Computed values

r2SCAN+rVV10 run on Si(111):H with one H per top Si, etch step F2(g) → F (on a further Si) + F (on the site's own Si), with the surface's Si-Si (the named bond) and Si-Si parted (the first reaction of F2 near the Si-Si back bond of (*Si)2SiF2; once the site has reacted with 1 HF), simulation cell with a 1.15 nm² cross-section parallel to the surface (remark: not checked against measurements) finished: adsorption energy before reaction (negative if bound) = -0.11 eV, product energy with respect to the separated reactants = -6.14 eV
r2SCAN+rVV10//rev-vdW-DF2 run on elementary step BH2Cl* + * → BH2* + Cl* on Ir(111) (remark: the same calculation in rev-vdW-DF2 missed its lab check; the barrier may be far too high, as the path may not begin at the reactant's lowest pose; further bonds break past the saddle) finished: intrinsic activation energy of the surface step, from the adsorbed reactant = 1.28 eV, apparent activation energy relative to the gas-phase reactant = -1.15 eV
r2SCAN run on amorphous In-Zn oxide (In:Zn = 1:2), O atom (bonded to 1 In and 3 Zn; 3.73 Å from the defect) at interstitial H (charge -1; as H on metal; nearest metals Zn at 1.5 Å, In at 2.2 Å, Zn at 2.5 Å, In at 2.6 Å and Zn at 2.8 Å) (remark: not checked against measurements; a learned potential made the glass; usually not the lowest form at this charge; includes a lasting rearrangement of the glass; without the cell's charged background, about 0.2 eV higher per unit of positive charge; with the core hole its sign may differ) finished: initial-state ΔBE(O 1s) vs. the O mean in the defect-free film = 0.27 eV, defect-induced initial-state shift in the O 1s binding energy of the same atom = 0.07 eV
HSE06 on r2SCAN geometries run on amorphous In-Ga-Zn oxide (In:Ga:Zn = 1:1:4), Ga atom (bonded to 4 O; 3.88 Å from the defect) at interstitial H (charge -1; as a hydroxyl; nearest metals Zn at 2.4 Å, Zn at 2.4 Å, Ga at 3.1 Å, In at 3.4 Å and Ga at 3.4 Å) (remark: such values missed their lab check; a learned potential made the glass; metals trap two of the electrons, and in HSE06 such forms are almost never as stable as charge +1) finished: ⁷¹Ga NMR quadrupolar coupling parameter C_Q = -15.4 MHz